Compound  Case  Theory  Remark  Molecular adsorption energy (negative if bound) [eV]
amorphous SiO2 film surface with an areal OH density of 4.1/nm²  bis(ethylcyclopentadienyl)ruthenium adsorbed on a full inhibitor layer of (dimethylamino)dimethyl(octyl)silane (bound by SiMe2(nOct)(NMe2) + H* → SiC10H23* + C2H7N; 2.8 per nm²), in-plane cell area 1.45 nm²  HSE06-D3(BJ)//r²SCAN+rVV10  not checked against measurements; one patch of a glass that a learned potential made; the slab has a lower form  -1.08
W(110), with half a layer of O in threefold hollows (2×1)  tetrakis(dimethylamido)hafnium adsorbed on a full inhibitor layer of butanethiol (bound by BuSH → C4H9S* + ½ H2; 5.3 per nm²), 1.70 nm² cell  r²SCAN+rVV10  not checked against measurements  -0.65
aminated monoclinic HfO2(001), with 3.8 bridging NH2 and 3.8 bridging OH per nm²  MoCl5 adsorbed, 1.06 nm² cell  HSE06-D3(BJ)//r²SCAN+rVV10  not checked against measurements; the adsorbed molecule has a nearly broken bond; the slab has a lower form  -2.19
bare ruthenium(0001)  tris(tert-butoxy)(hydroxy)silane adsorbed on a full inhibitor layer of aniline (bound by aniline → C6H6N* + ½ H2; 1.9 per nm²), less one molecule per cell,, in-plane cell area 1.57 nm²  r²SCAN+rVV10  not checked against measurements  -1.89
bare TiN(100)  Co(CO)3(NO) adsorbed on a full inhibitor layer of butanethiol (bound by BuSH → C4H9S* + ½ H2; 5.6 per nm²), 1.78 nm² cell  rev-vdW-DF2//r²SCAN+rVV10  not checked against measurements; its electronic state is in doubt; the reference layer relaxed to a lower form  -0.23
bare copper(111)  HfCl4 adsorbed on a full inhibitor layer of FC6H4NH2 (bound by FC6H4NH2 → C6H5NF* + ½ H2; 5.4 per nm²), less one molecule per cell,, in-plane cell area 1.48 nm²  rev-vdW-DF2//r²SCAN+rVV10  not checked against measurements  -0.35
amorphous Al2O3 film surface with an areal OH density of 7.2/nm²  MoCl5 adsorbed on a full inhibitor layer of butyltrihydroxysilane (bound by Si(nBu)(OH)3 + OH* → SiC4H11O3* + H2O; 3.6 per nm²), in-plane cell area 1.11 nm²  rev-vdW-DF2//r²SCAN+rVV10  not checked against measurements; one patch of a glass that a learned potential made; the slab has a lower form  -0.43
amorphous MoO3, OH coverage 4.1 nm⁻² (native MoOx model)  tricarbonyl(trimethylenemethane)ruthenium adsorbed on a full inhibitor layer of pyridine (bound by pyridine → C5H4N* + H*; 2.0 per nm²), in-plane cell area 1.46 nm²  optB88-vdW//r²SCAN+rVV10  not checked against measurements; a structure isn't fully relaxed; one patch of a glass that a learned potential made  -1.04